Computed values

| Compound | Symmetry | Case | Functional | Remark | Result |
|---|---|---|---|---|---|
| the reaction CoCp(CO)2* → Co(cyclo[CCHCHCHCH])(CO)2* + H* on Co/Si-terminated CoSi(100) precovered with 14.1 Si per nm² | - | 1.56 nm² cell | harmonic transition-state theory on rev-vdW-DF2 | this method missed its lab check on clean surfaces' barriers; the barrier may be too high, as the path starts above the reactants' lowest state; the surface itself rearranges; may be too fast, as any rise to the separated fragments isn't counted | log₁₀ of the surface reaction probability per collision from the gas phase at 300 °C -5.3 |
| HCOOH adsorbed on Ir(111) precovered with 1.9 hfac per nm² | - | 1.61 nm² cell, hfac: hexafluoroacetylacetonate | r2SCAN+rVV10//rev-vdW-DF2 | the same calculation in rev-vdW-DF2 missed its lab check on clean surfaces | energy of adsorption (negative = exothermic) -1.01 eV |
| OH-terminated amorphous SiO2 (4.1 OH nm⁻²) | - | band of the bend of OH bonded to Si (mixed with the Si-O stretch of OH bonded to Si; one mode per cell) at the reacting site before the step O-H* + O-Hf(NEtMe)3* → (O)2Hf(NEtMe)2* + HNEtMe (earlier: Hf(NEtMe)4 binds at O-H and loses NEtMe as HNEtMe), cell area 1.5 nm² | PBEsol | not checked against measurements; one small patch, and a learned potential made the glass; rough, from few k-points | sum of the two in-plane components of the infrared intensity per cell 3.5 km/mol |
| NbB2 | P6/mmm | vacancy-assisted Na migration, Nb-site substitutional–vacancy pair, vacancy also on the Nb site | optB86b-vdW on r2SCAN geometries | the same calculation in r2SCAN missed its lab check | Q at fixed vacancy concentration 6.25 eV |
| amorphous In-Zn oxide (In:Zn = 2:1) | - | O atom (bonded to 2 In and 1 Zn at 1.88 to 2.07 Å), defect-free, quenched sample 4 | LAK on r2SCAN geometries | such values missed their lab check; a learned potential made the glass | ¹⁷O quadrupolar coupling constant C_Q 4.84 MHz |
| lithium and silicon co-doped GaN, rocksalt phase, at 2.08% and 4.17% of the cation sites, respectively | - | no applied stress, one SQS realization with cell contents Ga45Si2LiN48 | PBEsol | not checked against measurements | lattice parameter a 4.210 angstrom |
| Si0.5Ge0.5(100), with OH on each dimer's Si and H on its Ge, on alternate sides of the row | - | band of the torsion of CH3 bonded to N (mixed with the skeletal bend at Hf bonded to three N and O; 2 modes per cell) at the reacting site after the step O-H* + Hf(NMe2)4 → O-Hf(NMe2)3* + HNMe2, cell area 1.2 nm² | PBEsol | one random arrangement of the alloy; the product may have lower forms | intensity-weighted average harmonic wavenumber 261 cm^-1 |
| the reaction (CH3)2NNH2* → N(CH3)2* + NH2* on Ru(0001) precovered with 2.0 CH2CHCHCH2 per nm² | - | 1.02 nm² cell | r2SCAN+rVV10//rev-vdW-DF2 | the same calculation in rev-vdW-DF2 missed its lab check on clean surfaces' barriers | activation energy from the adsorbed reactant 0.36 eV; ETS(covered) − ETS(clean), both relative to the gas phase 0.64 eV |
| amorphous LaAlO3 | - | reaction Al-O + NH3 → Al-NH2 + H-O of one molecule with one Al-O bond, at one 1.76 Å bond picked as typical, with the attacked Al bonded to 4 O, and the leaving O to 2 Al and 1 La at angles of 120° and 134° to the bond | r2SCAN on r2SCAN+rVV10 geometries | not checked against measurements; a learned potential made the glass; other bonds change too; the search is unsure in glasses with a metal | energy of the pre-reaction complex relative to the gas-phase molecule and the bare glass 2.03 eV |
| GaN(10-10), with one F on each top Ga and one H on each top N | - | Cl atom (in Cl2MoO2; bonded to Mo; one of 2 alike) of reacted MoO2Cl2 (turned into Cl2FMoO2 (with F from the slab, on F and Ga)), 1.01 nm⁻² coverage | PBEsol ΔSCF on r2SCAN+rVV10 geometries | not checked against measurements; other products may be lower | Cl 2p3/2 BE shift (reference: Cl attached to Mo in MoO2Cl2 vapor) -2.01 eV |
| bare (110) facet of GaP | - | etch step CH2F2(g) → CH2F (on 1 P) + F (on 1 Ga) (CH2F2 breaking its C-F bond), 1.25 nm² surface cell | r2SCAN+rVV10 | - | ΔE_ZPE for the barrier measured from the adsorbed state -0.04 eV; difference in zero-point vibrational energy between the transition state and the separated reactants -0.01 eV; zero-point correction to the adsorption energy before reaction 0.03 eV; ΔZPE of reaction (separated reactants → product) -0.01 eV |
| 4H-SiC | - | Ti–N complex (Ti_{Si}–N_{i}), 4H polytype, charge +2, spin 1/2, on the quasi-cubic site of Si, about Cs symmetry, nucleus: Si with 1 N at 1.83 Å and 3 C at 1.83 to 1.88 Å, 1.83 Å from the atom with the most spin | PBEsol on HSE06 geometries | the isotropic part lacks core polarization | ²⁹Si a_iso 6.57 MHz; ²⁹Si dipolar hyperfine coupling T (A∥ = a_iso + 2T) 0.38 MHz |
| single In atom on suspended pristine single-layer h-BN, 2% biaxial tension applied | - | - | r2SCAN+rVV10 | not checked against measurements | through-sheet diffusion barrier from where the atom lands 8.75 eV |
| Ni(CH2CHCH2)2 on Ni-terminated δ-Ni2Si(100) (b < a < c setting) with 5.7 Cl nm⁻² preadsorbed | - | surface cell area 1.05 nm² | optB88-vdW//rev-vdW-DF2 | the same calculation in rev-vdW-DF2 missed its lab check on clean surfaces; it binds differently on the clean surface | ΔE_ads relative to the clean surface (positive = weaker adsorption) 1.23 eV |
| ScAl | Pm-3m | vacancy-assisted Mo migration, Al-site substitutional–vacancy pair, vacancy also on the Al site | r2SCAN | - | Bader atomic charge of molybdenum in the transition-state configuration -2.11 e; transition-state molybdenum magnetic moment 0.22 μ_B; relaxation volume at the saddle point 6.0 Å3; minimum Mo-Al distance at the transition state 2.54 angstrom; minimum Mo-Sc distance at the transition state 2.68 angstrom |
| sapphire (Al2O3) | - | Ca–Ca complex (Ca_{Al}–Ca_{Al}), charge -1, spin 1/2, about C1 symmetry, nucleus: Al with 6 O at 1.82 to 1.97 Å, 1.92 Å from the atom with the most spin | r2SCAN on HSE06 geometries | - | ²⁷Al quadrupolar coupling constant 3.68 MHz; atomic spin population (Voronoi partitioning) -0.007 electrons |
| short-circuited Mo(110)/Pca2_1-Hf0.5Zr0.5O2(001)/Mo(110) heterostructure | - | 8 cation planes thick, ordered alloy, bcc Mo strained to fit the film, abrupt single-domain model, polarization counted from cubic fluorite, with Al in place of the metal of the electrode's first plane at its top interface, polarized away from the top interface, at the interface that the polarization points away from | r2SCAN+rVV10 | not checked against measurements; an electrode reconstructed | number of contacts from film O to electrode Al, normalized by interface area 13.9 per nm²; minimum O(film)–Al(electrode) interatomic distance d_min 1.76 angstrom; avg. contact length, film O to electrode Al 1.88 angstrom; number of contacts from film Hf to electrode Al, normalized by interface area 7.6 per nm²; minimum Hf(film)–Al(electrode) interatomic distance d_min 2.83 angstrom; avg. contact length, film Hf to electrode Al 3.22 angstrom |
| amorphous In-Ga-Zn oxide (In:Ga:Zn = 5:1:6) | - | O atom (neighbours Zn at 1.95 Å (which has 4 O), Zn at 1.98 Å (4 O), In at 2.13 Å (5 O), Zn at 2.21 Å (4 O); 2.35 Å from the defect) at an O vacancy (charge +2; the missing O was bonded to 2 In and 2 Zn; nearest metals In at 2.2 Å, Zn at 2.5 Å, Zn at 2.5 Å, Zn at 2.9 Å and Zn at 3.2 Å) | LAK with a full core hole on r2SCAN geometries | such values missed their lab check; a learned potential made the glass; includes a lasting rearrangement of the glass | E_onset(with defect) − E_onset(without defect) for the same atom's O K-edge absorption -0.38 eV; O K-edge absorption centroid shift relative to the same atom without the defect -0.59 eV |
| GaAs | - | Ga–Zn complex (Ga_{As}–Zn_{Ga}), charge -1, atom: Zn with 3 As at 2.39 Å and 1 Ga at 3.07 Å, part of the defect | PBEsol ΔSCF on r2SCAN geometries | such values missed their lab check, which had only other elements; one k-point can split like atoms by about 0.3 eV | ΔEB(Zn 2p) relative to Zn_Ga (q = -1) 0.47 eV |
| HfSiO4 | I41/amd | Y on Hf's site next to interstitial H, in its lowest form at each charge | DD-r2SCAN | not checked against measurements | defect relaxation volume for q = 0 9.6 Å3; strain derivative of the formation energy in charge state 0 under tensile biaxial strain in the (001) plane -203 meV/%; rate of change of the formation energy with uniaxial-stress tensile strain along [100], q = 0, lowest value over orientations -119 meV/%; highest slope of formation energy vs. tensile strain among defect orientations, uniaxial stress along [100], charge 0 -74 meV/% |
| bulk MgF2 | P42/mnm | etch reaction MgF2(s) + Hacnac(g) → MgF(acnac)(g) + HF(g) (acnac = 4-iminopent-2-en-2-olate) | HSE06-D3(BJ)//r2SCAN+rVV10 | only r2SCAN+rVV10 has a lab check's verdict | overall reaction energy per atom removed 3.56 eV |
| single tantalum atom on the (0001) face of zinc | - | - | PBEsol | the same calculation in r2SCAN+rVV10 missed its lab check on barriers | hopping diffusion barrier E_hop along the lowest-barrier direction 1.094 eV |
| uncovered TiN(100) surface | - | reaction NH3 → NH2* + H* (dissociative adsorption), 1.16 nm² surface cell | transition-state theory on r2SCAN+rVV10 | this method missed its lab check on barriers; its electronic state is in doubt | log10 k (s⁻¹) for barrier crossing from the adsorbed state, 400 °C 5.3 |
| the aqueous cleavage of the Si-Si bond of Si(OH)3-SiH2PH2 (a cluster model of phosphorus-doped silicon) by OH⁻ | - | 3 further explicit waters, etchant at 1 mol/L, associative path | LC-ωPBE-D3(BJ)/SMD//B3LYP-D4 | this method missed its lab check | activation free energy at 25 °C (largest rise from the reactants or any earlier minimum) 55.4 kJ mol⁻¹; log10 of the per-bond transition state theory rate in s⁻¹ at 25 °C in 1 M etchant 3.1 |